Crystal; Symmetry; Method; Energy of formation [eV per atom]
La₂CuSnS₅; Cmc2₁; r2SCAN; -1.55
Ca₄BiAs₂; I4̄2d; r²SCAN+rVV10; -1.21
Ti₃Pd₄Cu₂; C2/c; r2SCAN; -0.47
Ti₂MoRh₉; P4/mmm; r2SCAN; -0.54
NdAu₂Ge₂; I4/mmm; r2SCAN; -0.58
Ba₂SrZn₃F₁₂; R3̄m; r2SCAN; -3.35
PtAg₅Zn₆; Immm; r2SCAN; -0.14
Y₇SiS₅; Cmcm; r2SCAN; -1.91
RuRhPt2; P4mm; r2SCAN; -0.04
W₂BeB; Amm2; r2SCAN; -0.38
Y₈PdTe₄Se₃; R3̄m; r²SCAN+rVV10; -1.67
PtCu₂Au; Cmmm; r2SCAN; -0.14
LaIrPd₂Al₄; R3̄m; r2SCAN; -0.83
BiAuOS; C2/m; r2SCAN; -0.69
C₁₁H₁₀O₃; P2₁; r²SCAN+rVV10; -0.22
LaNiPoO₆; C2; r²SCAN+U; -1.73
C₁₃H₁₃Cl₃CuN₄O₂; P1̄; r²SCAN+rVV10; -0.31
C₁₃HF₉N₂; P1̄; r²SCAN+rVV10; -0.63
YMn₉Fe₃; C2/m; r2SCAN; 0.04
Sc6CoNi5; Cmmm; r2SCAN; -0.44
CaNi3AlB; P6/mmm; r2SCAN; -0.51
SrLa₂Mg₉; R3̄m; r2SCAN; -0.10
Ir2AgZn9; P4/mmm; r2SCAN; -0.17
Li₂Tl; Cmcm; r2SCAN; -0.28